Simulation summary

GeSi3C3Sn (P1, no. 1), phosphorus on the carbon site (site 6 of 6), 1 in 12; DFT (PBEsol); substitution energy -0.10 eV